Relaxed structures from a DFT study of interstitial H near the interface of SiO2 on Si0.75Ge0.25(110) strained to Si

They can include metastable forms and reference structures, such as a clean host or a free molecule. Learned potentials proposed many of the starting structures, and made any amorphous part.

A periodic cell (Ge24H7O73Si128, net moment 1 μB), relaxed in r2SCAN:
232
Lattice="10.8886 0 0 0 11.5491 0 -0.1192 0.8476 31.2664" pbc="T T T"
Si 1.513 4.101 0.542
Si 1.498 0.328 0.61
Si 7.935 2.163 0.627
Si 7.968 6.079 0.626
Si 1.467 7.904 0.649
Si 2.867 6.042 0.672
Si 2.73 9.886 0.696
Si 6.636 0.216 0.845
Si 2.904 2.207 0.765
Si 6.684 4.136 0.83
Si 6.717 8.039 0.837
Si 8.08 9.938 0.799
Si 9.498 2.205 2.448
Si 0.023 4.124 2.45
Si 0.011 0.31 2.495
Si 9.497 6.026 2.456
Ge 0.015 7.952 2.562
Si 9.549 9.931 2.609
Si 4.034 6.052 2.704
Si 3.99 9.909 2.686
Si 5.35 0.251 2.773
Si 4.047 2.184 2.782
Ge 5.405 4.125 2.804
Ge 5.4 8 2.787
Si 1.238 0.274 4.534
Si 8.163 2.197 4.457
Si 1.289 4.163 4.482
Si 8.203 6.048 4.485
Si 6.785 0.292 4.608
Ge 2.614 2.201 4.639
Si 2.672 6.051 4.593
Si 1.294 7.94 4.598
Ge 2.632 9.896 4.619
Ge 8.194 9.914 4.587
Si 6.861 4.132 4.652
Si 6.839 7.96 4.657
Si 5.43 0.238 6.533
Si 10.85 0.247 6.501
Ge 9.47 2.173 6.474
Si 5.472 4.148 6.546
Ge -0.019 4.158 6.488
Si 4.112 6.066 6.473
Si 9.498 6.093 6.457
Si -0.025 7.984 6.543
Si 4.059 9.889 6.545
Ge 4.077 2.209 6.583
Si 5.454 7.988 6.553
Si 9.51 9.892 6.572
Si 8.054 2.152 8.409
Si 1.408 4.156 8.423
Ge 2.764 6.097 8.442
Ge 8.125 6.053 8.413
Si 6.748 0.231 8.462
Ge 1.341 0.285 8.461
Si 2.71 2.228 8.531
Si 6.765 4.103 8.492
Si 1.335 8.006 8.472
Si 6.753 8.003 8.517
Si 2.73 9.884 8.495
Si 8.145 9.894 8.49
Si 9.204 1.836 10.394
H 10.159 3.159 10.409
Si 0.258 4.426 10.409
Si 4.082 6.096 10.43
Ge 9.527 6.126 10.399
Si 0.02 8.037 10.433
Si 9.507 9.893 10.413
Si -0.025 11.772 10.437
Ge 5.398 11.808 10.446
Si 4.012 2.202 10.467
Ge 5.412 4.127 10.459
Si 5.437 7.993 10.477
Si 4.024 9.861 10.469
Si 8.059 2.149 12.377
Si 2.685 2.192 12.399
Si 1.39 4.149 12.407
Si 6.77 4.093 12.417
Ge 8.136 6.042 12.395
Ge 2.722 6.108 12.386
Si 1.304 8.029 12.415
Si 6.747 7.987 12.441
Si 2.7 9.908 12.423
Ge 8.161 9.893 12.392
Si 1.339 11.82 12.368
Si 6.73 11.796 12.431
Si 4.054 2.171 14.316
Ge 9.52 2.218 14.254
Si 5.423 4.075 14.344
Si 0.004 4.158 14.3
Si 9.528 6.068 14.319
Ge 4.127 6.087 14.367
Si -0.029 7.984 14.364
Si 5.444 8.049 14.411
Si 4.007 9.908 14.407
Si 9.481 9.865 14.382
Ge 0.01 11.781 14.355
Si 5.388 11.804 14.352
Si 1.45 4.1 16.162
Ge 8.077 6.055 16.21
Si 2.769 2.168 16.27
Ge 8.202 2.195 16.278
Si 6.739 4.091 16.278
Si 2.725 6.036 16.28
Si 8.085 9.917 16.275
Si 1.346 11.848 16.345
Si 6.753 11.828 16.267
Ge 1.295 7.967 16.382
Si 6.703 8.029 16.403
Si 2.695 9.914 16.393
Si 0.186 4.199 18.082
Si 9.511 5.941 18.071
Si 4.104 2.181 18.223
Si 9.665 2.327 18.192
Si 5.436 4.108 18.247
Si 4.031 5.992 18.217
Si 9.412 9.975 18.187
Si 5.449 11.8 18.222
Si 10.656 7.974 18.27
Si -0.034 11.814 18.277
Si 5.291 7.946 18.372
Si 4.001 9.973 18.388
H 3.18 2.171 19.398
O 8.62 2.751 19.398
O 8.588 5.504 19.373
O 1.049 4.345 19.498
O 6.427 11.741 19.549
O 6.376 4.102 19.612
O 3.103 6.002 19.579
O 8.518 10.107 19.572
O 0.864 11.591 19.641
O 6.104 7.678 19.803
O 3.131 10.268 19.771
Si 7.955 4.126 19.951
Si 1.912 5.346 20.443
Si 0.276 7.929 20.549
Si 7.42 10.868 20.475
Si 1.779 10.651 20.595
O 1.007 6.551 21.028
O 1.078 9.259 21.018
H 9.842 7.968 21.204
Si 6.11 8.195 21.33
O 6.642 9.724 21.316
O 8.266 4.126 21.511
O 8.088 11.9 21.522
O 2.511 4.516 21.681
O 4.627 8.219 22
O 1.985 11.468 21.963
O 6.991 7.219 22.299
O 3.122 2.11 22.602
O 4.969 3.998 22.589
Si 3.374 3.7 22.748
Si 7.712 0.843 23.016
O 6.619 2.025 23.019
Si 8.738 4.607 22.959
O 9.195 6.169 23.019
Si 2.106 0.987 23.168
O 9.987 3.729 23.456
Si 8.108 7.283 23.489
O 0.728 1.699 23.637
Si 6.098 3.426 23.616
Si 4.45 8.342 23.608
O 8.425 8.876 23.66
O 9.05 1.284 23.778
O 7.387 4.382 23.848
O 7.029 11.175 23.797
O 3.209 9.284 23.983
Si 10.231 2.298 24.18
O 4.13 6.867 24.219
O 5.826 8.932 24.244
O 2.946 4.07 24.277
Si 7.235 9.718 24.416
O 2.697 11.783 24.478
H 0.369 9.22 24.846
O 0.789 10.082 24.825
Si 2.388 10.269 24.975
O 5.351 3.279 25.057
O 7.832 6.859 25.05
Si 3.904 3.81 25.568
O 10.145 2.543 25.788
Si 3.622 6.705 25.753
O 2.018 6.968 25.851
O 7.595 9.921 25.979
O 10.302 7.171 26.116
O 9.091 4.893 26.333
O 4.013 5.243 26.324
Si 8.823 6.488 26.281
O 3.263 2.693 26.525
O 2.859 10.019 26.51
H 6.692 12.265 26.489
O 4.385 7.854 26.583
Si 0.816 7.04 26.927
Si 9.475 3.447 26.952
Si 6.773 10.897 26.999
O 5.304 10.293 27.186
Si 4.074 9.281 27.284
O 8.134 2.808 27.612
O 8.152 7.049 27.636
O 1.376 1.315 27.789
Si 2.652 2.286 27.95
O 0.882 5.758 27.88
O 1.02 8.308 27.894
O 10.48 3.588 28.218
O 7.479 10.881 28.454
O 9.867 12.036 28.543
O 2.179 3.633 28.724
O 9.688 9.434 28.706
O 3.742 1.488 28.846
Si 0.797 4.467 28.825
O 3.857 8.893 28.844
O 7.384 4.96 28.916
Si 7.458 3.36 28.979
Si 7.434 6.559 28.989
Si 0.54 12.132 28.958
O 5.935 2.844 29.063
O 5.928 7.158 29.076
Si 0.362 9.19 29.059
O 1.115 10.624 29.128
Si 8.938 10.818 29.092
Si 4.771 7.997 29.845
Si 4.809 2.068 29.912
O 8.311 2.916 30.299
O 8.325 6.986 30.288
O 0.661 1.342 30.387
O 0.552 4.878 30.371
O 0.48 8.52 30.523
O 3.789 6.984 30.647
O 8.876 10.911 30.699
O 5.527 0.908 30.776
H 3.558 10.749 30.825
O 4.011 3.058 30.913
O 5.516 9.01 30.859
H 5.59 5.031 30.98

A periodic cell (Ge24H7O73Si128, charge +1), relaxed in HSE06:
232
Lattice="10.8886 0 0 0 11.5491 0 -0.1192 0.8476 31.2664" pbc="T T T"
Si 1.507 4.099 0.539
Si 1.494 0.322 0.622
Si 7.925 2.166 0.62
Si 7.955 6.078 0.627
Si 1.457 7.904 0.648
Si 2.854 6.043 0.666
Si 2.72 9.882 0.706
Si 6.622 0.222 0.849
Si 2.895 2.206 0.772
Si 6.674 4.137 0.832
Si 6.703 8.036 0.841
Si 8.058 9.939 0.797
Si 9.497 2.206 2.416
Si 0.012 4.127 2.446
Si -0.002 0.305 2.501
Si 9.486 6.026 2.456
Ge 0.004 7.953 2.563
Si 9.532 9.929 2.606
Si 4.015 6.053 2.703
Si 3.978 9.906 2.691
Si 5.333 0.247 2.775
Si 4.04 2.183 2.785
Ge 5.389 4.13 2.803
Ge 5.384 7.996 2.793
Si 8.135 2.196 4.387
Si 1.226 0.272 4.538
Si 1.276 4.165 4.48
Si 8.195 6.048 4.481
Si 6.775 0.286 4.598
Ge 2.6 2.201 4.637
Si 6.85 4.137 4.644
Si 2.655 6.054 4.59
Si 1.284 7.944 4.6
Ge 2.63 9.9 4.628
Ge 8.178 9.904 4.587
Si 6.817 7.946 4.666
Ge 9.473 2.172 6.362
Si 9.491 6.098 6.447
Si 5.431 0.248 6.53
Si 10.84 0.235 6.506
Si 5.447 4.157 6.526
Ge 10.861 4.163 6.489
Si 4.064 6.056 6.488
Si 10.862 7.982 6.545
Ge 4.064 2.21 6.581
Si 5.433 7.973 6.567
Si 4.064 9.888 6.552
Si 9.504 9.884 6.565
Si 7.899 2.192 8.149
Ge 8.14 6.077 8.414
Ge 1.347 0.276 8.464
Si 2.707 2.224 8.532
Si 1.336 4.101 8.473
Si 6.722 4.166 8.483
Ge 2.714 6.054 8.467
Si 1.331 7.999 8.473
Si 6.745 8.01 8.526
Si 2.736 9.873 8.499
Si 8.161 9.891 8.49
Si 6.738 11.755 8.477
H 9.061 2.172 9.243
Si 0.057 4.148 10.446
Si 4.074 6.095 10.428
Ge 9.537 6.074 10.41
Si 0.027 8.024 10.435
Si 9.508 9.895 10.424
Si 4.004 2.203 10.471
Ge 5.405 4.125 10.474
Si 5.436 7.989 10.481
Si 4.033 9.856 10.471
Si 0.035 11.759 10.476
Ge 5.395 11.817 10.458
Si 9.703 2.189 10.707
Si 2.693 2.188 12.41
Si 8.093 2.193 12.391
Si 1.364 4.122 12.394
Si 6.779 4.117 12.422
Ge 2.706 6.088 12.374
Ge 8.144 6.064 12.402
Si 1.311 8.025 12.417
Si 6.741 7.995 12.444
Si 2.737 9.882 12.437
Ge 8.171 9.891 12.402
Si 1.388 11.787 12.401
Si 6.772 11.814 12.41
Si 4.069 2.171 14.313
Ge 9.544 2.219 14.286
Si 5.431 4.075 14.342
Si 0.023 4.163 14.314
Si 9.542 6.07 14.322
Si 5.424 11.823 14.335
Ge 4.119 6.078 14.354
Si -0.014 7.983 14.367
Si 5.449 8.039 14.417
Si 4.047 9.914 14.409
Si 9.494 9.86 14.391
Ge 0.029 11.772 14.366
Si 1.473 4.101 16.167
Ge 8.089 6.057 16.207
Si 2.79 2.169 16.267
Ge 8.208 2.194 16.296
Si 6.752 4.094 16.268
Si 2.737 6.039 16.279
Si 8.09 9.911 16.275
Si 1.368 11.85 16.349
Si 6.766 11.825 16.259
Ge 1.311 7.975 16.381
Si 6.708 8.023 16.408
Si 2.719 9.923 16.387
Si 0.205 4.2 18.084
Si 9.53 5.94 18.063
Si 4.127 2.18 18.213
Si 9.686 2.331 18.197
Si 5.454 4.106 18.235
Si 4.048 5.988 18.214
Si 9.421 9.977 18.185
Si 5.462 11.797 18.215
Si 10.666 7.978 18.266
Si -0.02 11.815 18.273
Si 5.294 7.947 18.381
Si 4.011 9.977 18.389
H 3.2 2.172 19.381
O 8.651 2.757 19.401
O 8.605 5.5 19.354
O 1.061 4.344 19.494
O 6.448 11.735 19.526
O 6.402 4.096 19.583
O 3.118 5.979 19.563
O 8.537 10.123 19.567
O 0.874 11.591 19.629
O 6.099 7.683 19.806
O 3.139 10.287 19.757
Si 7.975 4.128 19.945
Si 1.928 5.341 20.441
Si 0.296 7.931 20.546
Si 7.431 10.872 20.471
Si 1.789 10.659 20.59
O 1.033 6.556 21.007
O 1.098 9.261 20.995
H 9.867 7.966 21.203
Si 6.117 8.2 21.336
O 6.652 9.725 21.296
O 8.27 4.142 21.501
O 8.083 11.908 21.518
O 2.52 4.519 21.68
O 4.639 8.226 22.006
O 1.974 11.473 21.956
O 7.002 7.229 22.296
O 3.099 2.11 22.587
O 4.963 3.978 22.585
Si 3.37 3.693 22.748
Si 7.709 0.838 23.017
O 6.622 2.02 23.027
Si 8.729 4.607 22.957
O 9.189 6.166 23.021
Si 2.091 0.989 23.164
O 9.967 3.718 23.453
Si 8.109 7.283 23.496
O 0.715 1.697 23.636
Si 6.093 3.419 23.616
Si 4.455 8.348 23.612
O 8.429 8.873 23.668
O 9.047 1.271 23.78
O 7.373 4.385 23.831
O 7.026 11.164 23.783
O 3.225 9.303 23.98
Si 10.218 2.293 24.18
O 4.112 6.881 24.22
O 5.837 8.921 24.245
O 2.947 4.061 24.274
Si 7.238 9.717 24.416
O 2.691 11.791 24.47
H 0.387 9.216 24.822
O 0.802 10.078 24.825
Si 2.397 10.278 24.971
O 5.348 3.278 25.056
O 7.836 6.859 25.054
Si 3.903 3.811 25.565
O 10.128 2.544 25.785
Si 3.612 6.708 25.753
O 2.01 6.963 25.866
O 7.594 9.937 25.974
O 10.297 7.16 26.134
O 9.075 4.891 26.335
O 4.012 5.245 26.312
Si 8.818 6.484 26.288
H 6.667 0.722 26.482
O 3.26 2.702 26.529
O 2.873 10.028 26.504
O 4.375 7.852 26.587
Si 9.467 3.45 26.95
Si 0.81 7.044 26.94
Si 6.769 10.905 26.992
O 5.312 10.283 27.197
Si 4.077 9.281 27.282
O 8.131 2.816 27.622
O 8.142 7.04 27.642
O 1.379 1.317 27.809
O 0.883 5.778 27.912
O 1.007 8.319 27.898
Si 2.65 2.295 27.951
O 10.478 3.602 28.207
O 7.485 10.902 28.441
O 9.872 12.041 28.566
O 2.172 3.639 28.724
O 9.683 9.444 28.722
Si 0.792 4.472 28.825
O 3.859 8.892 28.844
O 3.741 1.505 28.851
O 7.371 4.962 28.937
Si 7.452 3.366 28.983
Si 7.425 6.558 28.995
Si 0.543 12.132 28.972
O 5.933 2.849 29.083
O 5.924 7.156 29.091
Si 0.355 9.196 29.063
O 1.112 10.625 29.147
Si 8.933 10.828 29.094
Si 4.763 7.996 29.845
Si 4.801 2.079 29.918
O 8.303 2.923 30.304
O 8.312 6.982 30.299
O 0.662 1.333 30.407
O 0.548 4.863 30.379
O 0.474 8.526 30.529
O 3.779 6.99 30.653
O 8.843 10.914 30.701
O 5.509 0.919 30.792
H 3.56 10.746 30.847
O 4 3.059 30.927
O 5.501 9.001 30.872
H 5.572 5.033 30.992

A periodic cell (Ge24H7O73Si128, charge +1), relaxed in HSE06:
232
Lattice="10.8886 0 0 0 11.5491 0 -0.1192 0.8476 31.2664" pbc="T T T"
Si 1.507 4.099 0.539
Si 1.495 0.322 0.622
Si 7.923 2.167 0.621
Si 7.953 6.079 0.627
Si 1.46 7.904 0.649
Si 2.857 6.042 0.668
Si 2.723 9.883 0.707
Si 6.622 0.223 0.849
Si 2.896 2.206 0.772
Si 6.673 4.137 0.833
Si 6.7 8.036 0.842
Si 8.057 9.94 0.796
Si 9.497 2.207 2.417
Si 0.012 4.127 2.445
Si -0.003 0.306 2.499
Si 9.484 6.025 2.454
Ge -0.001 7.953 2.559
Si 9.53 9.931 2.605
Si 4.016 6.048 2.706
Si 3.979 9.91 2.694
Si 5.339 0.25 2.778
Si 4.042 2.183 2.785
Ge 5.396 4.126 2.808
Ge 5.38 7.996 2.794
Si 8.159 2.195 4.408
Si 1.222 0.275 4.537
Si 1.273 4.163 4.479
Si 8.194 6.05 4.48
Si 6.781 0.289 4.605
Ge 2.6 2.202 4.635
Si 2.647 6.056 4.586
Si 1.276 7.945 4.595
Ge 2.621 9.899 4.625
Ge 8.176 9.902 4.586
Si 6.857 4.134 4.651
Si 6.814 7.946 4.666
Si 9.502 2.172 6.328
Si 9.49 6.093 6.445
Si 5.419 0.238 6.523
Si 10.825 0.258 6.501
Ge 10.845 4.139 6.484
Si 5.434 4.166 6.52
Si 4.053 6.062 6.483
Si 10.86 7.983 6.544
Si 4.052 9.882 6.547
Ge 4.062 2.21 6.581
Si 5.43 7.974 6.566
Si 9.502 9.89 6.562
Ge 7.882 2.192 8.079
Ge 8.142 6.085 8.414
Ge 1.337 0.28 8.462
Si 2.703 2.224 8.532
Si 1.327 4.097 8.47
Si 6.698 4.202 8.478
Ge 2.706 6.052 8.464
Si 1.327 8 8.473
Si 6.742 8.011 8.526
Si 2.728 9.876 8.496
Si 8.162 9.885 8.49
Si 6.715 11.721 8.472
H 9.081 2.162 9.256
Si 4.067 6.095 10.427
Ge 9.538 6.072 10.411
Si 0.025 8.024 10.436
Si 9.508 9.897 10.425
Si 4.002 2.203 10.469
Si 0.06 4.147 10.45
Ge 5.401 4.127 10.477
Si 5.431 7.989 10.479
Si 4.026 9.857 10.47
Si 0.039 11.759 10.483
Ge 5.391 11.816 10.461
Si 9.706 2.188 10.699
Si 2.694 2.188 12.41
Si 8.099 2.193 12.387
Si 1.366 4.124 12.395
Si 6.781 4.115 12.421
Ge 2.705 6.09 12.377
Ge 8.142 6.064 12.401
Si 1.309 8.025 12.418
Si 6.739 7.995 12.442
Si 2.737 9.88 12.441
Ge 8.17 9.891 12.401
Si 1.392 11.784 12.403
Si 6.774 11.816 12.41
Si 4.07 2.172 14.313
Ge 9.542 2.219 14.286
Si 5.432 4.074 14.341
Si 0.023 4.162 14.313
Si 9.542 6.069 14.321
Si 5.426 11.824 14.334
Ge 4.121 6.078 14.355
Si -0.016 7.983 14.368
Si 5.451 8.039 14.418
Si 4.05 9.913 14.41
Si 9.493 9.861 14.39
Ge 0.028 11.773 14.365
Si 1.472 4.101 16.166
Ge 8.09 6.057 16.207
Si 2.79 2.169 16.266
Ge 8.209 2.194 16.297
Si 6.753 4.093 16.268
Si 2.737 6.039 16.279
Si 8.091 9.912 16.275
Si 1.368 11.85 16.349
Si 6.767 11.825 16.26
Ge 1.312 7.975 16.38
Si 6.71 8.023 16.409
Si 2.72 9.923 16.387
Si 0.206 4.2 18.085
Si 9.531 5.94 18.063
Si 4.127 2.18 18.213
Si 9.687 2.331 18.198
Si 5.454 4.106 18.235
Si 4.048 5.988 18.214
Si 9.422 9.977 18.185
Si 5.461 11.797 18.215
Si 10.667 7.978 18.266
Si -0.019 11.815 18.273
Si 5.295 7.947 18.38
Si 4.011 9.977 18.388
H 3.2 2.173 19.38
O 8.653 2.757 19.403
O 8.606 5.5 19.354
O 1.062 4.344 19.495
O 6.448 11.735 19.526
O 6.403 4.095 19.582
O 3.118 5.98 19.563
O 8.538 10.123 19.566
O 0.875 11.592 19.629
O 6.1 7.683 19.806
O 3.139 10.286 19.758
Si 7.976 4.128 19.945
Si 1.929 5.341 20.441
Si 0.296 7.93 20.546
Si 7.432 10.872 20.471
Si 1.789 10.659 20.59
O 1.033 6.556 21.008
O 1.097 9.262 20.995
H 9.867 7.965 21.201
Si 6.118 8.2 21.335
O 6.653 9.725 21.296
O 8.27 4.143 21.501
O 8.083 11.908 21.518
O 2.521 4.52 21.679
O 4.64 8.227 22.006
O 1.975 11.473 21.956
O 7.003 7.229 22.296
O 3.099 2.111 22.587
O 4.964 3.978 22.585
Si 3.371 3.693 22.748
Si 7.71 0.838 23.017
O 6.623 2.02 23.027
Si 8.73 4.608 22.957
O 9.19 6.166 23.022
Si 2.092 0.99 23.164
O 9.968 3.718 23.452
Si 8.11 7.283 23.496
O 0.716 1.697 23.636
Si 6.094 3.419 23.616
Si 4.457 8.348 23.612
O 8.43 8.873 23.668
O 9.048 1.27 23.78
O 7.374 4.385 23.832
O 7.027 11.165 23.784
O 3.227 9.303 23.98
Si 10.219 2.293 24.18
O 4.113 6.881 24.219
O 5.838 8.921 24.245
O 2.947 4.061 24.273
Si 7.239 9.716 24.416
O 2.692 11.791 24.47
H 0.39 9.216 24.819
O 0.803 10.078 24.823
Si 2.398 10.278 24.971
O 5.349 3.278 25.056
O 7.837 6.859 25.054
Si 3.904 3.81 25.564
O 10.128 2.545 25.785
Si 3.612 6.708 25.752
O 2.01 6.962 25.864
O 7.595 9.936 25.974
O 10.297 7.16 26.135
O 9.075 4.891 26.336
O 4.013 5.245 26.311
Si 8.818 6.484 26.288
H 6.669 0.721 26.483
O 3.261 2.702 26.528
O 2.874 10.029 26.503
O 4.374 7.852 26.587
Si 9.468 3.45 26.95
Si 0.811 7.044 26.939
Si 6.77 10.904 26.993
O 5.313 10.281 27.198
Si 4.077 9.281 27.281
O 8.132 2.816 27.623
O 8.142 7.04 27.642
O 1.38 1.317 27.809
O 0.883 5.779 27.912
O 1.009 8.319 27.896
Si 2.65 2.296 27.95
O 10.479 3.602 28.207
O 7.487 10.899 28.441
O 9.873 12.04 28.566
O 2.173 3.639 28.723
O 9.686 9.442 28.725
O 3.741 1.506 28.85
Si 0.793 4.472 28.825
O 3.858 8.892 28.843
O 7.371 4.962 28.939
Si 7.454 3.366 28.985
Si 7.425 6.558 28.995
Si 0.545 12.131 28.972
O 5.935 2.848 29.085
O 5.923 7.156 29.091
Si 0.359 9.196 29.063
O 1.115 10.625 29.147
Si 8.934 10.826 29.094
Si 4.762 7.996 29.845
Si 4.801 2.079 29.918
O 8.304 2.924 30.306
O 8.311 6.984 30.299
O 0.664 1.333 30.406
O 0.549 4.863 30.378
O 0.481 8.525 30.528
O 3.779 6.99 30.653
O 8.843 10.912 30.701
O 5.507 0.919 30.794
H 3.562 10.746 30.847
O 3.999 3.06 30.926
O 5.5 9.002 30.872
H 5.567 5.033 30.996

A periodic cell (Ge24H7O73Si128, net moment 1 μB), relaxed in HSE06:
232
Lattice="10.8886 0 0 0 11.5491 0 -0.1192 0.8476 31.2664" pbc="T T T"
Si 1.497 4.098 0.547
Si 1.483 0.321 0.629
Si 7.916 2.163 0.614
Si 7.94 6.071 0.633
Si 2.844 6.043 0.672
Si 1.444 7.903 0.653
Si 2.711 9.88 0.712
Si 6.609 0.221 0.846
Si 2.886 2.204 0.777
Si 6.657 4.131 0.832
Si 6.692 8.033 0.846
Si 8.045 9.938 0.801
Si 9.481 2.205 2.407
Si -0.001 4.123 2.448
Si 10.871 0.305 2.5
Si 9.47 6.02 2.458
Ge 10.868 7.952 2.557
Si 9.516 9.931 2.609
Si 4.004 6.05 2.707
Si 3.968 9.904 2.696
Si 5.326 0.244 2.775
Si 4.029 2.179 2.79
Ge 5.38 4.127 2.806
Ge 5.375 7.994 2.798
Si 8.136 2.195 4.389
Si 1.211 0.269 4.539
Si 1.261 4.161 4.482
Si 8.185 6.042 4.487
Si 6.767 0.288 4.602
Ge 2.586 2.198 4.642
Si 6.841 4.131 4.647
Si 2.628 6.058 4.583
Si 1.256 7.943 4.591
Ge 2.606 9.891 4.623
Ge 8.169 9.904 4.595
Si 6.81 7.943 4.672
Ge 9.455 2.168 6.366
Si 5.411 0.234 6.523
Si 10.832 0.24 6.511
Si 5.421 4.171 6.516
Ge 10.852 4.152 6.496
Si 4.039 6.062 6.475
Si 9.485 6.091 6.455
Si 10.852 7.979 6.549
Si 4.044 9.882 6.539
Ge 4.061 2.209 6.579
Si 5.419 7.971 6.567
Si 9.5 9.885 6.573
Si 7.855 2.187 8.095
Si 6.704 4.153 8.444
Ge 8.126 6.061 8.417
Si 6.724 11.759 8.445
Ge 1.341 0.273 8.469
Si 2.703 2.221 8.531
Si 1.333 4.101 8.48
Ge 2.713 6.051 8.471
Si 1.332 7.998 8.476
Si 6.746 8.008 8.52
Si 2.735 9.873 8.5
Si 8.151 9.898 8.495
H 8.881 2.182 9.37
Si 4.086 6.089 10.429
Ge 9.55 6.064 10.399
Si 0.027 8.025 10.436
Si 9.52 9.904 10.418
Ge 5.412 11.819 10.447
Si 4.014 2.202 10.465
Si 0.068 4.138 10.46
Ge 5.422 4.12 10.459
Si 5.441 7.989 10.478
Si 4.044 9.861 10.469
Si 0.046 11.768 10.491
Si 9.753 2.188 10.756
Si 2.701 2.187 12.403
Si 8.143 2.193 12.418
Si 1.377 4.126 12.388
Si 6.801 4.101 12.409
Ge 2.724 6.086 12.381
Ge 8.154 6.059 12.392
Si 1.328 8.025 12.412
Si 6.758 7.997 12.437
Si 2.757 9.88 12.444
Ge 8.182 9.899 12.396
Si 1.405 11.779 12.396
Si 6.793 11.832 12.402
Si 4.085 2.173 14.302
Ge 9.548 2.219 14.322
Si 5.451 4.074 14.328
Si 0.035 4.159 14.309
Si 9.556 6.069 14.313
Si 5.445 11.827 14.328
Ge 4.146 6.082 14.354
Si -0.002 7.984 14.359
Si 5.476 8.04 14.419
Si 4.075 9.911 14.411
Si 9.509 9.865 14.386
Ge 0.043 11.777 14.361
Si 1.488 4.104 16.159
Ge 8.108 6.056 16.205
Si 2.804 2.17 16.256
Ge 8.222 2.193 16.333
Si 6.769 4.092 16.258
Si 2.756 6.039 16.275
Si 8.11 9.915 16.273
Si 1.384 11.849 16.343
Si 6.78 11.826 16.26
Ge 1.329 7.975 16.37
Si 6.733 8.024 16.409
Si 2.737 9.923 16.384
Si 0.223 4.199 18.078
Si 9.549 5.939 18.06
Si 4.141 2.181 18.202
Si 9.702 2.333 18.219
Si 5.472 4.105 18.218
Si 4.066 5.987 18.209
Si 9.438 9.983 18.182
Si 5.471 11.794 18.21
Si 10.682 7.98 18.257
Si 0.001 11.819 18.27
Si 5.312 7.947 18.373
Si 4.023 9.974 18.387
H 3.219 2.178 19.375
O 8.633 5.502 19.363
O 8.708 2.762 19.461
O 1.079 4.348 19.492
O 6.454 11.735 19.529
O 6.431 4.084 19.562
O 3.144 5.979 19.568
O 8.553 10.127 19.569
O 0.893 11.595 19.631
O 6.11 7.681 19.808
O 3.154 10.278 19.765
Si 7.995 4.134 19.949
Si 1.945 5.345 20.433
Si 0.309 7.932 20.535
Si 7.442 10.872 20.466
Si 1.802 10.657 20.587
O 1.052 6.561 21.004
O 1.103 9.264 20.999
H 9.882 7.958 21.198
Si 6.126 8.202 21.333
O 6.666 9.724 21.299
O 8.234 4.173 21.517
O 8.086 11.907 21.522
O 2.528 4.523 21.679
O 4.649 8.23 22.008
O 1.985 11.471 21.958
O 7.007 7.232 22.303
O 3.103 2.113 22.592
O 4.97 3.98 22.593
Si 3.374 3.696 22.747
Si 7.711 0.837 23.018
O 6.626 2.021 23.035
Si 8.722 4.612 22.967
O 9.192 6.168 23.044
Si 2.094 0.991 23.162
O 9.963 3.714 23.442
Si 8.11 7.288 23.503
O 0.716 1.698 23.635
Si 6.096 3.419 23.626
Si 4.46 8.35 23.612
O 8.432 8.878 23.676
O 9.048 1.266 23.785
O 7.023 11.166 23.787
O 7.377 4.381 23.858
O 3.231 9.308 23.979
Si 10.217 2.293 24.178
O 4.109 6.884 24.219
O 2.946 4.065 24.272
O 5.838 8.921 24.252
Si 7.239 9.719 24.42
O 2.689 11.794 24.472
H 0.393 9.211 24.813
O 0.804 10.075 24.817
Si 2.398 10.28 24.969
O 5.342 3.274 25.061
O 7.827 6.867 25.061
Si 3.897 3.81 25.566
O 10.125 2.553 25.782
Si 3.605 6.709 25.751
O 2.002 6.961 25.863
O 7.595 9.941 25.977
O 10.289 7.164 26.134
O 9.071 4.897 26.334
O 4.007 5.247 26.31
Si 8.81 6.489 26.293
H 6.662 0.723 26.486
O 3.247 2.702 26.525
O 2.87 10.03 26.502
O 4.366 7.853 26.585
Si 9.459 3.454 26.949
Si 0.803 7.045 26.939
Si 6.766 10.906 26.996
O 5.309 10.28 27.191
Si 4.072 9.281 27.283
O 8.12 2.817 27.612
O 8.136 7.044 27.647
O 1.365 1.319 27.804
Si 2.637 2.295 27.949
O 0.872 5.778 27.908
O 1.002 8.321 27.893
O 10.468 3.605 28.207
O 7.478 10.9 28.444
O 9.863 12.041 28.568
O 2.162 3.642 28.715
O 9.678 9.445 28.718
O 3.729 1.503 28.843
Si 0.783 4.474 28.828
O 3.852 8.894 28.842
O 7.353 4.961 28.916
Si 7.434 3.365 28.974
Si 7.412 6.556 28.997
Si 0.535 12.133 28.973
O 5.915 2.848 29.067
O 5.91 7.157 29.085
Si 0.351 9.197 29.062
O 1.107 10.627 29.136
Si 8.926 10.826 29.1
Si 4.752 7.996 29.849
Si 4.788 2.078 29.915
O 8.284 2.922 30.291
O 8.297 6.973 30.299
O 0.659 1.333 30.404
O 0.542 4.864 30.378
O 0.471 8.526 30.523
O 3.763 6.992 30.649
O 8.835 10.907 30.703
O 5.502 0.92 30.781
H 3.542 10.744 30.844
O 3.983 3.057 30.918
O 5.495 9 30.87
H 5.564 5.028 30.982
